First-principles data

Na<sub>2</sub>Ti(PO<sub>4</sub>)<sub>2</sub> (P-3) by r²SCAN shifted to the HSE06 gap => energy at which direct absorption first reaches 1 per micrometre 4.72 eV, theoretical absorption edge offset above E<sub>g</sub> 0.07 eV, energy at which direct absorption first reaches 10 per micrometre 4.75 eV, direct absorption coefficient at 589 nm 0.00 per μm, maximum theoretical PV efficiency for a 0.5-micrometer-thick absorber (direct absorption only) 0.0 %
TlMn(BO<sub>3</sub>)<sub>2</sub> (P-1) by r²SCAN+U => effective mass of holes at an angle of 20° to [1−11] 3.1 m₀, effective mass of holes at an angle of 10° to [1−1−1] 3.8 m₀, effective mass of holes at an angle of 22° to [11−1] 7.1 m₀
NbVO<sub>4</sub> (niobium vanadium oxide) (C2) by HSE06 hybrid DFT => theoretical smallest valence-to-conduction band separation at the same k-point 1.12 eV
Sr2Ni4ZnSb3 (P-4m2) by r2SCAN meta-GGA => ħω_p 3.95 eV, square root of the mean-square Fermi velocity 4.74 ×10⁵ m/s, product of resistivity and mean free path 15.8 ×10⁻¹⁶ Ω m², lowest Drude plasma frequency 3.25 eV, highest plasma frequency ω<sub>p</sub> in any direction 4.26 eV, electrical resistivity times electron mean free path (ρ·λ) for transport along the best axis 13.3 ×10⁻¹⁶ Ω m²
BaLa2YRu (P4/mmm) by r2SCAN meta-GGA => closest La–Ru contact distance 2.81 Å, closest Y–Ru contact distance 2.87 Å, closest Ba–Y contact distance 3.98 Å
Ca<sub>2</sub>Ni<sub>3</sub>RhP<sub>4</sub> (calcium nickel rhodium phosphide) (P-4m2) by r2SCAN meta-GGA => closest Ni–P contact distance 2.26 Å, closest Rh–P contact distance 2.38 Å, closest Ca–P contact distance 3.00 Å
La-Mg-Ag compound LaMg<sub>4</sub>Ag<sub>5</sub> (P4/mmm) by r2SCAN meta-GGA => dip position in the reflection spectrum 630 nm, reflectivity at the dip 71 %
Ir5Zn2GeB2 (P4/mbm) by r2SCAN meta-GGA => per-atom electron population of the occupied Ir(5d) states 8.1, normalized first moment of the occupied Ir 5d projected density of states about E<sub>F</sub> -3.75 eV, per-atom electron population of the occupied Zn(3d) states 10, normalized first moment of the occupied Zn 3d projected density of states about E<sub>F</sub> -7.67 eV, per-atom electron population of the occupied Ge(4s) states 1.3, normalized first moment of the occupied Ge 4s projected density of states about E<sub>F</sub> -10.82 eV